Relaxed structures from a DFT study of interstitial H near the interface of orthorhombic Hf0.5Zr0.5O2(100) on amorphous Al2O3

They can include metastable forms and reference structures, such as a clean host or a free molecule. Learned potentials proposed many of the starting structures, and made any amorphous part.

A periodic cell (Al54HHf25O181Zr25, net moment 1 μB), relaxed in r2SCAN:
286
Lattice="11.3069 0 0 0.0483 11.343 0 0 0 24.4208" pbc="T T T"
O 7.114 3.957 0.029
O 6.2 1.591 0.078
O 3.616 8.179 0.106
O 7.511 8.703 0.116
O 4.49 10.768 0.089
O 1.393 3.407 0.166
O 4.695 4.479 0.215
O 8.622 6.12 0.157
O 10.079 10.085 0.374
O 8.993 2.173 0.497
O 11.131 6.454 0.514
O 1.82 10.984 0.516
Zr 6.428 11.092 0.936
Zr 1.915 1.646 1.137
Zr 8.867 4.248 1.144
Zr 4.144 6.384 1.051
Zr 11.101 8.327 1.226
Hf 1.076 5.067 1.418
Hf 9.878 0.616 1.544
Hf 5.545 3.038 1.452
Hf 7.549 7.213 1.5
Hf 3.256 9.73 1.46
O 3.793 1.816 1.794
O 8.173 10.945 1.96
O 10.655 4.035 2.068
O 1.553 8.59 2.059
O 5.934 6.157 2.221
O 9.446 7.917 2.41
O 0.419 1.131 2.493
O 2.802 5.633 2.524
O 5.096 10.207 2.464
O 7.314 3.405 2.552
O 6.072 1.211 2.693
O 3.872 7.993 2.726
O 1.637 3.39 2.781
O 8.374 5.668 2.791
O 10.584 10.262 2.851
O 0.382 6.396 3.099
O 7.101 8.534 3.104
O 2.65 10.935 3.117
O 9.398 1.755 3.216
O 4.881 3.929 3.213
Zr 4.359 0.637 3.72
Zr 8.811 9.654 3.707
Zr 11.153 2.887 3.782
Zr 2.121 7.425 3.788
Zr 6.596 5.124 3.864
Hf 7.563 1.838 4.071
Hf 3.078 4.08 4.112
Hf 9.887 6.364 4.071
Hf 5.333 8.652 4.086
Hf 0.81 10.893 4.096
O 3.177 2.014 4.62
O 0.949 8.855 4.64
O 7.719 11.112 4.618
O 10.006 4.332 4.657
O 5.445 6.61 4.691
O 0.152 1.273 5.132
O 2.419 5.819 5.13
O 9.222 8.091 5.087
O 4.693 10.387 5.119
O 6.944 3.526 5.187
O 5.806 1.3 5.367
O 1.317 3.546 5.408
O 8.1 5.828 5.379
O 3.562 8.123 5.378
O 10.369 10.366 5.427
O 8.846 2.014 5.829
O 4.353 4.283 5.839
O 11.133 6.558 5.811
O 6.631 8.845 5.801
O 2.092 11.074 5.834
Zr 1.959 1.782 6.41
Zr 8.756 4.08 6.417
Zr 4.236 6.361 6.411
Zr 11.016 8.626 6.403
Zr 6.516 10.899 6.39
Hf 9.988 0.609 6.724
Hf 5.505 2.87 6.747
Hf 0.974 5.14 6.727
Hf 7.774 7.417 6.711
Hf 3.268 9.692 6.742
O 6.092 6.247 7.248
O 3.797 1.705 7.293
O 10.594 3.975 7.299
O 1.549 8.569 7.289
O 8.327 10.809 7.303
O 0.464 1.101 7.742
O 2.745 5.649 7.719
O 7.273 3.403 7.773
O 9.534 7.942 7.762
O 5.06 10.193 7.797
O 6.159 1.146 8.035
O 8.464 5.665 7.991
O 3.914 7.949 8.004
O 10.661 10.194 8.03
O 1.623 3.381 8.059
O 7.174 8.501 8.45
O 9.41 1.757 8.486
O 4.907 3.969 8.492
O 0.389 6.282 8.454
O 2.694 10.801 8.498
Zr 6.636 5.156 9.022
Zr 2.136 7.379 9.017
Zr 4.402 0.575 9.05
Zr 11.117 2.859 9.061
Zr 8.852 9.707 9.085
Hf 0.833 10.82 9.298
Hf 7.615 1.854 9.423
Hf 3.108 4.004 9.37
Hf 9.898 6.385 9.354
Hf 5.398 8.575 9.407
O 5.378 6.531 9.828
O 3.201 1.963 9.938
O 0.948 8.809 9.912
O 10.068 4.361 9.993
O 7.721 11.174 9.963
O 0.199 1.187 10.32
O 2.45 5.725 10.255
O 7.011 3.583 10.372
O 9.319 8.107 10.415
O 4.753 10.325 10.502
O 8.072 5.886 10.553
O 10.313 10.434 10.629
O 5.743 1.346 10.719
O 1.316 3.476 10.732
O 3.536 8.058 10.675
O 6.809 8.893 10.998
O 8.894 2.02 11.168
O 4.366 4.227 11.229
O 11.138 6.602 11.184
O 2.121 10.915 11.192
Zr 1.894 1.554 11.546
Zr 11.078 8.757 11.648
Zr 8.632 4.168 11.671
Zr 4.12 6.271 11.651
Zr 6.528 10.864 11.707
Hf 0.822 5.054 11.904
Hf 7.902 7.422 11.966
Hf 3.402 9.544 12.113
Hf 10.02 0.616 12.169
Hf 5.352 2.738 12.219
O 5.922 6.845 12.342
O 10.465 4.119 12.66
O 2.373 5.933 12.749
O 8.46 10.686 12.702
O 3.439 1.973 12.779
O 1.522 8.538 12.792
O 0.4 1.632 12.948
O 7.103 3.404 12.988
O 8.327 5.716 13.121
O 9.7 8.086 13.126
O 11.129 10.363 13.111
O 6.132 0.928 13.219
O 5.208 9.817 13.152
O 3.832 7.718 13.465
O 7.408 8.276 13.813
O 9.428 1.974 13.909
Al 10.976 2.972 13.947
O 1.38 3.879 13.897
Al 5.652 7.814 13.891
O 2.876 10.456 13.903
O 4.423 3.823 14.14
Al 2.118 7.171 14.056
Al 8.686 9.523 14.082
Al 2.906 2.914 14.195
Al 1.206 9.932 14.193
Al 7.926 2.738 14.378
O 0.33 6.366 14.463
Al 10.206 7.367 14.733
Al 7.7 5.747 14.779
O 5.942 6.108 14.807
Al 6.405 0.349 14.854
Al 4.232 9.97 15.001
Al 4.488 5.19 15.213
O 1.564 8.438 15.288
O 7.786 10.568 15.263
O 8.116 4.143 15.446
Al 0.973 4.953 15.402
O 2.763 5.819 15.382
O 10.044 9.067 15.391
O 6.99 1.836 15.509
O 5.36 8.615 15.453
O 2.33 2.15 15.576
O 10.825 3.847 15.586
O 0.781 10.992 15.639
O 8.96 6.611 15.729
O 4.996 0.026 15.796
Al 1.631 0.937 16.514
O 3.274 9.905 16.531
Al 11 9.989 16.584
Al 9.408 3.96 16.677
Al 2.173 8.677 16.939
O 4.449 4.869 16.967
Al 6.098 8.103 17.001
Al 8.185 10.286 16.965
Al 7.331 1.989 17.202
O 1.149 5.21 17.233
O 9.079 2.312 17.302
H 4.471 7.363 17.296
O 7.85 8.607 17.325
O 6.761 6.38 17.39
O 9.79 10.893 17.444
Al 2.902 5.615 17.485
Al 4.347 11.016 17.487
Al 8.589 6.876 17.646
O 7.281 0.294 17.744
O 2.771 0.626 17.844
O 0.44 1.385 17.764
O 2.998 7.37 17.776
O 0.71 9.208 17.818
Al 5.958 4.849 17.908
O 5.393 9.469 17.924
O 6.452 3.204 17.958
O 9.098 5.077 18.001
O 10.339 7.191 18.243
Al 10.083 1.17 18.259
Al 0.182 5.856 18.592
O 5.047 0.324 19.008
Al 1.63 1.092 19.17
O 3.103 5.356 19.308
Al 0.038 8.352 19.304
Al 6.876 0.119 19.455
O 1.203 7.005 19.485
Al 5.005 9.233 19.597
O 1.672 2.852 19.74
O 5.84 4.956 19.67
O 7.988 6.804 19.727
O 10.194 2.141 19.791
O 10.868 4.766 19.831
Al 3.037 7.243 19.81
O 3.219 9.205 19.831
O 4.988 7.49 19.854
O 8.792 0.198 19.969
Al 9.05 5.145 19.979
O 0.516 11.192 19.977
O 9.825 8.912 20.147
Al 3.047 3.887 20.247
O 4.44 2.839 20.32
O 8.11 3.715 20.31
Al 6.306 6.468 20.339
O 6.811 1.629 20.375
Al 0.087 3.216 20.426
Al 6.264 3.381 20.439
O 6.418 10.03 20.355
O 2.746 0.553 20.507
Al 4.424 1.088 20.451
Al 8.596 1.994 20.636
Al 2.052 10.248 20.743
Al 10.24 10.603 20.659
O 0.828 8.944 20.971
Al 8.9 7.703 21.149
O 9.305 5.999 21.59
O 3.033 7.175 21.802
O 2.51 4.3 21.938
O 4.994 0.306 21.966
O 7.737 8.715 22.043
O 0.216 2.756 22.13
O 6.404 6.266 22.076
Al 6.316 10.309 22.105
O 6.21 3.529 22.262
O 8.729 2.07 22.405
O 0.463 6.36 22.441
Al 0.268 8.118 22.408
O 2.781 10.104 22.413
O 10.286 10.584 22.409
O 5.29 8.902 22.55
Al 2.12 5.904 22.649
Al 3.588 8.562 22.804
Al 1.791 2.983 22.92
O 9.866 8.001 22.907
Al 3.639 0.142 23.114
Al 6.582 7.789 23.114
Al 10.057 6.003 23.301
O 2.736 1.606 23.388
Al 7.26 2.496 23.361
Al 10.181 2.467 23.425
Al 6.046 4.983 23.395
Al 8.844 9.591 23.407
O 7.435 10.883 23.375
O 10.04 4.225 23.776
O 0.819 8.943 23.825
Al 0.251 10.684 23.815
O 11.153 1.099 24.232
O 5.92 6.688 24.334
O 2.416 5.838 24.374

A periodic cell (Al54HHf25O181Zr25, charge -1), relaxed in r2SCAN:
286
Lattice="11.3069 0 0 0.0483 11.343 0 0 0 24.4208" pbc="T T T"
O 6.193 1.562 0.128
O 1.346 3.43 0.15
O 7.063 3.951 0.111
O 3.612 8.19 0.087
O 4.45 10.774 0.071
O 4.651 4.484 0.246
O 8.532 6.13 0.22
O 7.379 8.8 0.213
O 10.069 10.202 0.397
O 8.918 2.195 0.463
O 1.796 11.035 0.531
O 11.074 6.363 0.598
Zr 6.41 11.028 0.934
Zr 4.103 6.398 1.043
Zr 1.887 1.685 1.132
Zr 11.006 8.314 1.089
Zr 8.838 4.278 1.165
Hf 1.066 5.055 1.44
Hf 3.192 9.723 1.433
Hf 9.85 0.656 1.548
Hf 5.527 3.016 1.478
Hf 7.474 7.236 1.54
O 3.762 1.812 1.799
O 10.631 3.971 2.046
O 1.479 8.539 1.995
O 8.147 10.98 1.982
O 5.881 6.167 2.265
O 9.44 7.937 2.418
O 0.4 1.148 2.492
O 2.801 5.624 2.531
O 5.05 10.191 2.454
O 7.297 3.404 2.588
O 6.034 1.207 2.724
O 3.821 7.998 2.719
O 1.626 3.385 2.78
O 8.34 5.684 2.814
O 10.545 10.315 2.864
O 7.076 8.551 3.14
O 2.616 10.9 3.124
O 9.372 1.77 3.233
O 4.865 3.913 3.237
O 0.376 6.297 3.168
Zr 4.324 0.623 3.717
Zr 8.806 9.668 3.712
Zr 11.131 2.892 3.786
Zr 2.068 7.423 3.761
Zr 6.57 5.119 3.881
Hf 7.534 1.834 4.083
Hf 3.059 4.085 4.117
Hf 9.864 6.372 4.08
Hf 5.288 8.649 4.084
Hf 0.78 10.896 4.088
O 3.15 2.007 4.616
O 0.905 8.848 4.624
O 7.704 11.111 4.636
O 9.972 4.332 4.655
O 5.421 6.613 4.709
O 0.131 1.274 5.132
O 2.402 5.826 5.138
O 9.195 8.097 5.1
O 4.671 10.384 5.12
O 6.922 3.523 5.21
O 5.783 1.293 5.378
O 1.298 3.548 5.401
O 8.076 5.828 5.387
O 3.528 8.126 5.372
O 10.347 10.364 5.43
O 8.823 2.012 5.84
O 4.33 4.278 5.848
O 11.1 6.556 5.831
O 6.59 8.839 5.815
O 2.068 11.065 5.836
Zr 1.947 1.778 6.403
Zr 8.742 4.08 6.419
Zr 4.213 6.366 6.408
Zr 10.997 8.625 6.403
Zr 6.502 10.893 6.39
Hf 9.972 0.609 6.721
Hf 0.96 5.14 6.721
Hf 7.751 7.419 6.71
Hf 3.251 9.69 6.737
Hf 5.492 2.865 6.751
O 3.786 1.691 7.285
O 10.586 3.963 7.288
O 6.074 6.241 7.254
O 1.533 8.564 7.286
O 8.315 10.799 7.305
O 0.454 1.095 7.735
O 2.733 5.641 7.725
O 7.267 3.396 7.788
O 9.52 7.94 7.768
O 5.047 10.185 7.801
O 6.152 1.138 8.034
O 1.616 3.373 8.04
O 8.453 5.663 7.981
O 3.899 7.944 7.999
O 10.654 10.188 8.023
O 9.403 1.742 8.483
O 4.9 3.963 8.492
O 0.38 6.276 8.454
O 7.164 8.495 8.457
O 2.687 10.791 8.497
Zr 4.4 0.563 9.046
Zr 11.113 2.847 9.049
Zr 6.628 5.154 9.017
Zr 2.126 7.376 9.016
Zr 8.849 9.702 9.08
Hf 9.885 6.387 9.346
Hf 0.826 10.807 9.291
Hf 7.609 1.846 9.424
Hf 3.095 4.007 9.352
Hf 5.385 8.576 9.407
O 5.366 6.529 9.826
O 3.207 1.965 9.908
O 0.941 8.798 9.91
O 10.048 4.353 9.957
O 7.72 11.162 9.965
O 0.207 1.175 10.304
O 2.434 5.72 10.252
O 6.982 3.572 10.386
O 9.308 8.105 10.42
O 8.059 5.885 10.528
O 4.75 10.324 10.509
O 10.318 10.416 10.613
O 5.747 1.329 10.711
O 1.314 3.465 10.699
O 3.532 8.061 10.675
O 6.778 8.878 11.002
O 8.898 2.012 11.143
O 4.352 4.23 11.222
O 11.125 6.59 11.179
O 2.129 10.906 11.182
Zr 1.923 1.545 11.516
Zr 8.651 4.168 11.642
Zr 4.128 6.277 11.644
Zr 11.08 8.74 11.655
Zr 6.532 10.855 11.716
Hf 0.856 5.054 11.88
Hf 7.903 7.426 11.963
Hf 10.027 0.59 12.144
Hf 3.41 9.549 12.129
Hf 5.395 2.757 12.177
O 5.93 6.81 12.357
O 10.491 4.087 12.608
O 3.497 1.938 12.727
O 2.38 5.98 12.719
O 8.472 10.658 12.682
O 1.528 8.535 12.799
O 0.436 1.569 12.91
O 7.134 3.415 12.968
O 8.352 5.714 13.067
O 9.703 8.076 13.134
O 11.133 10.348 13.097
O 6.209 0.951 13.213
O 5.206 9.869 13.19
O 3.858 7.736 13.473
O 9.458 1.923 13.846
Al 11.038 2.918 13.849
O 1.462 3.854 13.766
O 7.386 8.308 13.781
Al 5.672 7.741 13.933
O 2.877 10.445 13.912
Al 2.96 2.884 14.135
O 4.473 3.791 14.124
Al 2.136 7.169 14.068
Al 8.706 9.511 14.082
Al 1.204 9.925 14.203
Al 7.952 2.677 14.321
O 0.339 6.329 14.459
Al 7.737 5.686 14.722
Al 6.431 0.344 14.849
O 5.982 6.041 14.803
Al 10.238 7.369 14.757
Al 4.261 9.938 14.994
Al 4.511 5.147 15.223
O 8.255 4.101 15.338
O 2.797 5.793 15.309
O 1.562 8.428 15.305
O 7.827 10.58 15.261
Al 1.053 4.905 15.353
O 10.079 9.085 15.376
O 7.007 1.84 15.5
O 2.38 2.124 15.512
O 10.991 3.69 15.463
O 5.347 8.523 15.506
O 8.878 6.681 15.64
O 0.783 10.993 15.633
O 5.098 11.318 15.806
Al 1.671 0.931 16.476
Al 9.587 3.843 16.495
O 3.293 9.906 16.509
Al 11.053 9.947 16.61
O 4.46 4.91 16.987
Al 6.198 8.155 17.026
Al 2.218 8.661 16.963
Al 8.248 10.323 16.966
Al 7.38 2.019 17.186
O 9.143 2.272 17.199
O 1.186 5.157 17.174
O 7.902 8.656 17.334
O 6.733 6.455 17.431
Al 2.89 5.63 17.514
O 9.854 10.893 17.471
Al 4.355 10.994 17.492
O 9.694 5.116 17.607
Al 8.735 6.845 17.571
O 0.499 1.438 17.724
O 7.338 0.322 17.761
O 2.795 0.634 17.82
O 3.015 7.357 17.764
O 6.602 3.336 17.869
Al 5.969 4.919 17.941
O 10.458 7.401 17.893
O 0.819 9.312 17.867
O 5.363 9.397 17.97
Al 10.156 1.195 18.185
Al 11.26 5.799 18.377
O 5.071 0.376 18.964
Al 1.65 1.105 19.146
Al 11.321 8.331 19.224
O 3.07 5.339 19.315
O 8.539 6.52 19.388
O 1.062 6.92 19.42
Al 6.871 0.122 19.465
Al 4.93 9.165 19.636
O 10.154 2.12 19.731
O 1.652 2.85 19.746
O 5.896 4.979 19.714
Al 2.87 7.231 19.735
O 3.14 9.252 19.785
O 10.831 4.793 19.914
O 4.716 7.427 19.86
O 0.49 11.251 19.985
O 8.723 0.147 20.102
O 9.764 8.892 20.082
H 6.945 7.825 20.246
O 6.807 1.686 20.316
Al 3.005 3.903 20.271
Al 9.134 5.167 20.341
Al 4.429 1.119 20.423
O 4.434 2.885 20.363
Al 0.052 3.206 20.389
O 8.16 3.737 20.423
O 6.337 10.055 20.38
O 2.755 0.57 20.478
Al 6.288 3.42 20.541
Al 6.032 6.519 20.46
Al 8.589 1.962 20.647
Al 10.227 10.562 20.649
Al 2.004 10.269 20.719
Al 8.553 7.734 20.765
O 0.748 8.961 20.928
O 9.115 6.261 21.752
O 2.919 7.218 21.806
O 2.426 4.356 21.944
O 4.986 0.364 21.968
O 0.17 2.775 22.107
Al 6.276 10.352 22.122
O 6.258 6.231 22.154
O 7.852 8.698 22.153
O 6.241 3.497 22.343
O 8.73 2.029 22.412
Al 0.12 8.245 22.429
O 2.782 10.142 22.373
O 10.321 10.459 22.406
O 0.331 6.467 22.472
O 5.283 8.893 22.52
Al 1.99 5.973 22.65
Al 3.545 8.579 22.781
Al 1.745 3.012 22.904
Al 3.619 0.179 23.096
Al 6.58 7.802 23.143
O 2.701 1.638 23.372
Al 10.158 2.513 23.41
Al 9.97 6.121 23.403
O 7.42 10.905 23.375
Al 7.32 2.46 23.468
Al 6.006 4.954 23.459
O 9.928 8.052 23.486
Al 8.829 9.592 23.467
O 9.934 4.272 23.736
O 0.894 9.024 23.792
Al 0.257 10.733 23.833
O 11.127 1.151 24.219
O 2.356 5.869 24.377
O 5.92 6.717 24.397

A periodic cell (Al54HHf25O181Zr25, charge -1), relaxed in r2SCAN:
286
Lattice="11.3069 0 0 0.0483 11.343 0 0 0 24.4208" pbc="T T T"
O 7.108 3.954 0.029
O 6.189 1.593 0.081
O 1.377 3.4 0.139
O 3.62 8.19 0.138
O 7.519 8.694 0.127
O 4.478 10.788 0.104
O 4.694 4.476 0.226
O 8.62 6.12 0.161
O 10.08 10.065 0.393
O 9 2.171 0.529
O 11.13 6.439 0.515
O 1.803 10.976 0.542
Zr 6.428 11.092 0.933
Zr 4.133 6.383 1.046
Zr 1.907 1.652 1.117
Zr 8.865 4.246 1.145
Zr 11.105 8.304 1.229
Hf 1.085 5.055 1.39
Hf 5.541 3.039 1.455
Hf 7.546 7.207 1.503
Hf 3.25 9.738 1.471
Hf 9.882 0.606 1.556
O 3.785 1.817 1.797
O 8.168 10.943 1.971
O 10.656 4.04 2.071
O 1.549 8.596 2.07
O 5.93 6.151 2.225
O 9.443 7.917 2.42
O 0.423 1.133 2.501
O 2.796 5.634 2.517
O 5.097 10.209 2.475
O 7.311 3.406 2.558
O 6.07 1.214 2.699
O 3.867 7.995 2.741
O 1.64 3.391 2.769
O 8.373 5.666 2.796
O 10.576 10.27 2.873
O 0.377 6.409 3.093
O 7.096 8.53 3.111
O 2.653 10.929 3.141
O 9.401 1.755 3.228
O 4.879 3.929 3.219
Zr 4.356 0.643 3.722
Zr 8.802 9.655 3.71
Zr 11.155 2.892 3.776
Zr 2.115 7.43 3.789
Zr 6.594 5.128 3.866
Hf 7.563 1.842 4.072
Hf 3.074 4.085 4.107
Hf 9.888 6.37 4.069
Hf 5.327 8.659 4.089
Hf 0.809 10.901 4.104
O 3.176 2.02 4.624
O 0.948 8.863 4.649
O 7.718 11.116 4.626
O 10.01 4.338 4.66
O 5.445 6.617 4.693
O 0.152 1.282 5.139
O 2.42 5.823 5.122
O 9.223 8.096 5.093
O 4.693 10.395 5.13
O 6.947 3.53 5.189
O 5.807 1.306 5.372
O 1.317 3.553 5.403
O 8.1 5.834 5.38
O 3.56 8.131 5.385
O 10.371 10.374 5.443
O 8.844 2.018 5.837
O 4.355 4.288 5.837
O 11.137 6.567 5.809
O 6.631 8.853 5.806
O 2.091 11.083 5.846
Zr 1.96 1.791 6.412
Zr 8.759 4.087 6.417
Zr 4.239 6.368 6.409
Zr 11.017 8.635 6.41
Zr 6.518 10.907 6.396
Hf 9.99 0.618 6.733
Hf 5.507 2.878 6.748
Hf 0.974 5.147 6.722
Hf 7.778 7.425 6.712
Hf 3.272 9.702 6.747
O 6.098 6.252 7.243
O 3.798 1.714 7.299
O 10.597 3.979 7.302
O 1.551 8.584 7.293
O 8.327 10.82 7.313
O 0.468 1.109 7.748
O 2.742 5.661 7.701
O 7.275 3.412 7.771
O 9.536 7.952 7.767
O 5.064 10.202 7.809
O 6.161 1.157 8.043
O 8.472 5.672 7.989
O 3.919 7.957 8.001
O 10.66 10.205 8.044
O 1.627 3.389 8.055
O 9.414 1.768 8.493
O 4.912 3.981 8.488
O 0.39 6.291 8.45
O 7.176 8.508 8.451
O 2.7 10.806 8.509
Zr 6.643 5.168 9.019
Zr 2.14 7.388 9.014
Zr 4.405 0.586 9.063
Zr 11.125 2.867 9.065
Zr 8.85 9.718 9.098
Hf 0.837 10.825 9.309
Hf 7.619 1.864 9.43
Hf 3.115 4.005 9.366
Hf 9.902 6.399 9.358
Hf 5.4 8.589 9.41
O 5.383 6.544 9.816
O 3.199 1.968 9.94
O 0.946 8.814 9.916
O 10.081 4.372 10.003
O 7.723 11.187 9.973
O 2.473 5.731 10.22
O 0.205 1.195 10.32
O 7.027 3.597 10.364
O 9.323 8.12 10.418
O 8.076 5.902 10.546
O 4.757 10.339 10.518
O 10.316 10.445 10.644
O 5.748 1.363 10.731
O 1.318 3.485 10.73
O 3.539 8.074 10.662
O 6.821 8.914 10.992
O 8.899 2.024 11.177
O 4.379 4.234 11.222
O 11.129 6.61 11.183
O 2.123 10.921 11.204
Zr 1.891 1.56 11.556
Zr 4.118 6.281 11.634
Zr 8.632 4.178 11.67
Zr 11.084 8.767 11.661
Zr 6.529 10.877 11.72
Hf 0.793 5.049 11.909
Hf 7.904 7.438 11.965
Hf 3.409 9.543 12.129
Hf 10.023 0.625 12.192
Hf 5.345 2.755 12.244
O 5.928 6.868 12.318
O 10.447 4.114 12.675
O 2.349 5.962 12.678
O 8.458 10.698 12.718
O 3.441 1.993 12.773
O 1.527 8.549 12.789
O 0.398 1.644 12.95
O 7.119 3.393 12.986
O 8.33 5.73 13.103
O 9.696 8.104 13.135
O 11.136 10.367 13.128
O 6.108 0.926 13.233
O 5.224 9.797 13.177
O 3.835 7.715 13.431
O 7.406 8.286 13.824
O 9.442 1.97 13.936
O 1.377 3.886 13.888
Al 5.652 7.811 13.884
O 2.887 10.441 13.92
Al 10.989 2.989 13.973
Al 2.12 7.152 14.04
O 4.439 3.837 14.138
Al 8.691 9.529 14.095
Al 2.912 2.944 14.191
Al 1.215 9.918 14.218
Al 7.932 2.73 14.385
O 0.31 6.367 14.431
Al 10.207 7.374 14.744
Al 7.697 5.757 14.756
O 5.95 6.107 14.76
Al 6.386 0.339 14.867
Al 4.211 9.925 15.04
Al 4.46 5.242 15.202
O 2.744 5.813 15.23
O 1.576 8.411 15.291
O 7.788 10.575 15.276
O 8.115 4.156 15.421
Al 1.017 5.005 15.426
O 10.052 9.075 15.41
O 6.985 1.827 15.511
O 2.353 2.095 15.519
O 5.306 8.53 15.487
O 10.842 3.888 15.599
O 0.791 10.987 15.649
O 8.944 6.621 15.729
O 5.047 11.313 15.824
Al 1.662 0.93 16.511
O 3.251 9.848 16.556
Al 11.048 9.965 16.609
Al 9.401 4.01 16.658
O 4.525 5.039 16.938
Al 6.144 8.153 17
Al 2.229 8.524 16.971
Al 8.234 10.325 16.971
Al 7.335 2.002 17.203
O 9.089 2.342 17.25
O 1.16 5.296 17.241
O 7.879 8.655 17.332
O 6.717 6.48 17.405
O 9.841 10.918 17.459
Al 4.318 10.966 17.507
O 0.481 1.43 17.744
Al 8.574 6.903 17.668
O 7.321 0.311 17.773
Al 2.965 5.406 17.782
O 3.064 7.256 17.819
O 0.741 9.152 17.819
O 2.769 0.593 17.854
O 6.454 3.232 17.917
Al 5.995 4.889 17.884
O 5.363 9.412 17.929
O 8.99 5.088 17.991
Al 10.13 1.235 18.176
H 2.969 3.705 18.202
O 10.314 7.182 18.253
Al 0.191 5.878 18.604
O 5.05 0.258 19.017
Al 1.63 1.075 19.184
Al 11.34 8.357 19.316
Al 6.895 0.096 19.483
O 1.165 7.013 19.538
O 5.879 4.969 19.646
O 3.165 5.505 19.602
Al 4.998 9.25 19.615
O 7.982 6.818 19.735
O 10.134 2.09 19.763
O 10.827 4.725 19.776
Al 3.041 7.291 19.809
O 3.211 9.218 19.836
O 1.585 2.748 19.871
O 5.011 7.532 19.912
Al 3.017 3.826 20.04
Al 9.019 5.137 19.964
O 0.508 11.185 19.974
O 8.715 0.142 20.108
O 9.821 8.913 20.149
O 4.441 2.823 20.324
O 8.101 3.696 20.328
Al 4.442 1.08 20.446
O 6.772 1.635 20.357
Al 11.318 3.182 20.443
Al 6.233 3.39 20.434
Al 6.297 6.479 20.35
O 6.418 10.013 20.376
O 2.768 0.525 20.509
Al 8.555 1.959 20.653
Al 10.23 10.601 20.679
Al 2.049 10.246 20.758
O 0.816 8.962 20.997
Al 8.908 7.698 21.152
O 9.307 5.987 21.579
O 2.483 4.254 21.899
O 3.003 7.221 21.851
O 5.009 0.308 21.978
O 0.14 2.731 22.149
O 6.415 6.264 22.088
O 7.749 8.71 22.06
Al 6.325 10.301 22.118
O 6.184 3.538 22.261
O 8.691 2.059 22.427
Al 0.303 8.083 22.417
O 2.78 10.11 22.434
O 10.287 10.579 22.433
O 0.467 6.324 22.451
Al 2.141 5.857 22.597
O 5.296 8.911 22.595
Al 3.587 8.571 22.834
Al 1.763 2.966 22.866
O 9.885 7.985 22.902
Al 3.644 0.15 23.108
Al 6.586 7.786 23.122
Al 7.217 2.506 23.346
Al 10.061 5.991 23.288
O 2.701 1.588 23.388
Al 10.15 2.451 23.444
Al 6.036 4.986 23.396
Al 8.857 9.58 23.413
O 7.436 10.873 23.4
O 10.017 4.217 23.783
O 0.822 8.926 23.842
Al 0.249 10.667 23.828
O 11.139 1.082 24.25
O 5.915 6.686 24.341
O 2.425 5.828 24.354
